Calculated properties

[PBEsol (partly with r2SCAN force constants) + T-matrix and Boltzmann transport] 3C-SiC [F-43m, No. 216], substitutional Ca impurity at the C site (Ca_C), charge state +3, 1 unpaired electron, off-center Ca, free-carrier scattering neglected, defect concentration 1×10²⁰ cm⁻³ (remark: the same calculation in r2SCAN missed its lab check on dopants that give free carriers; leaves out scattering by the defect's spin or reorientation; from a small supercell, whose images affect the defect strongly): ⟨τ_ph-def⁻¹⟩ at 2 THz (mass difference only) = 0.080 ns⁻¹, ⟨τ_ph-def⁻¹⟩ at 3 THz (mass difference only) = 0.47 ns⁻¹, ⟨τ_ph-def⁻¹⟩ at 4 THz (mass difference only) = 1.9 ns⁻¹, ⟨τ_ph-def⁻¹⟩ at 6 THz (mass difference only) = 20 ns⁻¹, ⟨τ_ph-def⁻¹⟩ at 8 THz (mass difference only) = 62 ns⁻¹, ⟨τ_ph-def⁻¹⟩ at 12 THz (mass difference only) = 27 ns⁻¹